First-principles data

Crystal & Case & Functional & Remark & Result \\
\hline
O vacancy with 2 N in place of 2 O beside it near the interface of amorphous SiO$_2$ on amorphous InGaZnO$_4$ & z = 1.3 Å into amorphous InGaZnO$_4$, with z = 0 at interface 1 & TASK & one site in one model; one charge is only metastable; the glass itself may hold the carrier; includes a wider rearrangement of the stack; the same calculation in HSE06 missed its lab check & 0/-1 trap level above the valence band edge of amorphous InGaZnO$_4$ 3.23 eV; 0/-2 trap level above the valence band edge of amorphous InGaZnO$_4$ 2.88 eV \\
an O vacancy with added S near the interface of amorphous Al2O3 on amorphous InGaZnO4 & 0.2 Å into the amorphous InGaZnO4 from interface 1 & HISS & one site in one model; the passivant doesn't stay bonded at the defect; the defect moves or rebonds away from this site; includes a wider rearrangement of the stack; an unsure charge correction; its depth differs with its charge; the same calculation in HSE06 missed its lab check & +6/+4 trap level above the valence band edge of amorphous InGaZnO$_4$ 2.53 eV \\